| Compound | Case | Method | Remark | Result |
|---|---|---|---|---|
| the aqueous cleavage of the Si-O bond of Si(CH3)(OH)2-OSiH3 (a cluster model of a low-k organosilicate) by H3PO4 | 3 further explicit waters, etchant at 1 mol/L, associative path | ωB97M-V/SMD//B3LYP-D4 | this method missed its lab check | free energy of the pre-reaction complex with respect to the isolated reactants at 25 °C 23.6 kJ mol⁻¹; Gibbs energy of activation Δ‡G for TS1 measured from the isolated reactants (formation of the Si-O bond, 25 °C) 75.7 kJ mol⁻¹; ΔG<sub>IM</sub> relative to the sum of the isolated reactants (adduct intermediate, T = 25 °C) 71.7 kJ mol⁻¹; free-energy change from the separated reactants to the second transition state (Si–O bond scission accompanied by hydrogen transfer) at 25 °C 85.2 kJ mol⁻¹; relative Gibbs energy of the post-reaction complex (25 °C, separated reactants as zero) 23.9 kJ mol⁻¹ |
| fragmentation of a free Sb(SiH<sub>3</sub>) molecule into SiH<sub>3</sub>⁺ + Sb⁻ by inelastic electron scattering | - | r2SCAN-D4//ωB97X-D3(BJ) | not checked against measurements | reaction threshold energy from thermochemistry at 0 K 9.42 eV |
| W_2 on TiN(111):O, with O in all sites of the next N layer | - | r2SCAN+rVV10 | an idealized termination; this method missed its lab check; reactions weren't searched for, so a lower one may exist | energy of the configuration with broken surface bonds relative to the lowest-energy intact one -1.97 eV |
| the aqueous cleavage of the Si-O bond of SiF3-OSi(OH)F2 (a cluster model of SiO2) by OH⁻ | 3 further explicit waters, etchant at 1 mol/L, associative path | LC-ωPBE-D3(BJ)/SMD//B3LYP-D4 | this method missed its lab check | free energy of the pre-reaction complex with respect to the isolated reactants at 25 °C -43.1 kJ mol⁻¹; free energy of intermediate 1 (adduct) at 25 °C with respect to the separated reactants -56.6 kJ mol⁻¹; ΔG‡ of TS2 (3 H transfers) measured from the separated reactants at 25 °C -54.9 kJ mol⁻¹; relative free energy at 25 °C of the adduct formed as the second intermediate, with the sum of the isolated reactants set to zero -99.6 kJ mol⁻¹; relative Gibbs energy of the third transition state (Si-O bond formation, 25 °C, separated reactants = 0) -66.5 kJ mol⁻¹; Gibbs free energy of the third intermediate (adduct) relative to the separated reactants at 25 °C -74.3 kJ mol⁻¹ |
| TS2 for aqueous Si–O hydrolysis of Si(OSiH<sub>3</sub>)<sub>2</sub>F-OSiH<sub>3</sub> (SiO<sub>2</sub> cluster model) by H2O | 3 further explicit waters, in pure water, associative path; at this point: 2 H transfers | ωB97M-V/SMD//B3LYP-D4 | - | Si-O Wiberg bond order (bond to the leaving group) 0.68; IAO partial charge of the central Si 1.89 e; charge of the departing O atom in the intrinsic atomic orbital basis -1.02 e |
| gaseous TaF4(OH)⁺ | doublet, cation of: tetrafluoro(hydroxo)tantalum | ωB97X-D3(BJ) | - | shortest distance from the central tantalum atom to a ligand fluorine atom 1.810 Å; longest Ta–F distance from the central atom to a ligand 1.821 Å; r(Ta-O) 2.319 Å; narrowest F–Ta–F angle 101 °; largest F–Ta–F bond angle 118 °; smallest fluorine–tantalum–oxygen angle 76 ° |
| surface reaction SiH<sub>2</sub>CH<sub>3</sub>_ads → CH<sub>3</sub>_ads + SiH<sub>2</sub>_ads on NbSi<sub>2</sub>(10-12), Si termination | - | harmonic transition-state theory on rev-vdW-DF2 | this method missed its lab check on barriers | log10 k<sub>fwd</sub> (s⁻¹) at 200 °C 0.8; log10 k<sub>fwd</sub> (s⁻¹) at 300 °C 2.9; log10 k<sub>fwd</sub> (s⁻¹) at 400 °C 4.4; log10 of the site-normalized backward rate constant in s⁻¹ at unit coverages, 300 °C 2.2 |
| pristine Rh(111) | C atom (bonded to 3 F and C) of intact adsorbed CF3COOH, surface coverage 1.01 nm⁻² | PBEsol ΔSCF on r2SCAN+rVV10 geometries | its lab check passed, but had no case like this | Fermi-referenced C 1s XPS binding energy calibrated to a single measured peak 290.85 eV |
| gaseous IrOF | name: fluorooxoiridium | ωB97M-V without VV10//ωB97X-D3(BJ) | - | μ<sub>tot</sub> 0.08 D |
| the transition state of the gas-phase ligand exchange Ti(N(CH3)2)4 + Si2H6 → TiH(N(CH3)2)3 + CH3N(CH3)SiH2SiH3 | singlet path | ωB97X-D3(BJ) | - | bond-forming Si···N distance 1.92 Å; MBO(Si···N) for the bond being formed 0.65 |
| the gas-phase reaction [LiEt]2 → 2 LiEt | - | a collision-limit estimate on ωB97M-V//PBE0-D3(BJ) | not checked against measurements | log10 of an upper bound on the high-pressure rate constant in s⁻¹ at 200 °C -2.2; log10 of an upper bound on the high-pressure rate constant in s⁻¹ at 300 °C 1.4; log10 of an upper bound on the high-pressure rate constant in s⁻¹ at 400 °C 3.9 |
| free-standing single layer of 1T-SnS<sub>2</sub> with one adsorbed yttrium atom | - | r2SCAN+rVV10+SOC | a shallow level, mostly set by the cell's size; depends on the cell's size; such values missed their lab check | charge-state transition level (+/0) referenced to the VBM 1.57 eV; charge-state transition level (+/0) under the CBM 0.38 eV; absolute (+1/0) transition level (vacuum level = 0) -5.54 eV |